{"compound": "trigonal V6PN2", "space_group": "P-31m", "method": "MACE-MPA-0 (machine-learned potential)", "lowest Γ-point phonon frequency excluding acoustic modes (imaginary reported as negative) [cm^-1]": 61.29}
{"compound": "rhombohedral AgCrTe2", "space_group": "R3m", "system": "(0001)-plane biaxial strain: +3%", "method": "DFT-LDA", "lowest Γ-point phonon frequency excluding acoustic modes (imaginary reported as negative) [cm^-1]": 60.93}